{"compound": "O vacancy with added N near the amorphous HfO2/amorphous InGaZn4O7 interface", "system": "1.0 angstroms inside the HfO2 (amorphous) from interface 1", "method": "r2SCAN", "remark": "one site in one model; shallow levels aren't counted; a nearby site is lower; a lower state of another sort isn't counted; includes a wider rearrangement of the stack", "stable charge with the Fermi level at the VBM of amorphous InGaZn4O7 [e]": 3, "stable charge with the Fermi level at the CBM of amorphous InGaZn4O7 [e]": -1}
{"compound": "near-interfacial V_O in an amorphous Al2O3/InGaZn4O7 bilayer, both layers amorphous", "system": "6.4 angstroms inside the InGaZn4O7 (amorphous) from interface 1", "method": "HISS", "remark": "one site in one model; shallow levels aren't counted; a lower structure may be missing", "stable charge with the Fermi level at the VBM of amorphous InGaZn4O7 [e]": 2, "stable charge with the Fermi level at the CBM of amorphous InGaZn4O7 [e]": 0.00}